Computed values

Task: estimate the r2SCAN meta-GGA result for the barium vanadium nitride Ba₂VN₃ in Cmce.
Answer: density-of-states mass of conduction electrons 1.1 m0, effective DOS N_c (T = 300 K) 2.7e+19 cm^-3, CB1–CB2 separation 0.05 eV, effective mass (holes) 1.8 m0, hole DOS mass m_dh 1.7 m0 and N_v at 300 K 5.7e+19 cm^-3

Task: estimate the r2SCAN+U result for the cobalt indium oxide Co₄InO₈ in Cm.
Answer: density-of-states mass of conduction electrons 1.1 m0, effective DOS N_c (T = 300 K) 3.1e+19 cm^-3, CB1–CB2 separation within the CBM spin channel 0.69 eV, separation between the spin-up and spin-down conduction band minima 0.60 eV, effective mass (holes) 5.4 m0 and hole DOS mass m_dh 9.5 m0

Q: What does r2SCAN+U give for the lithium thallium vanadium fluoride LiTl₂V₃F₁₂ in R-3m?
A: The density-of-states mass of conduction electrons is 4.0 m0, the effective DOS N_c (T = 300 K) is 2e+20 cm^-3, the CB1–CB2 separation within the CBM spin channel is 0.15 eV, the separation between the spin-up and spin-down conduction band minima is 1.33 eV, the effective mass (holes) is 5.4 m0 and the hole DOS mass m_dh is 3.9 m0.

Task: estimate the r2SCAN+rVV10 result for KGe₂Cl₅ in I4/mcm.
Answer: density-of-states mass of conduction electrons 1.2 m0, effective DOS N_c (T = 300 K) 3.2e+19 cm^-3, CB1–CB2 separation 0.44 eV, effective mass (holes) 2.9 m0, hole DOS mass m_dh 5.7 m0 and N_v at 300 K 3.4e+20 cm^-3